Computed values

r2SCAN+rVV10 with HSE06 band edges predicts that GaF₃(011̄2) on a HfO₂(010) (Pbca) substrate has a VBM of GaF₃ relative to HfO₂ of -2.17 eV and a CBM of GaF₃ relative to HfO₂ of -0.414 eV.

r2SCAN+U predicts that FeTi2O5F (space group I41md) has an in-plane strain ε at the optimal symmetry-retaining epitaxial match with sapphire(0001) of 1.3 %, a minimal coincident interface area (MCIA) with sapphire(0001) within 2% strain of 15 Å², a misfit strain for the best simple symmetry-preserving match to Si(001) of 1.3 % and a misfit strain for the best simple match to sapphire(0001) of 1.3 %.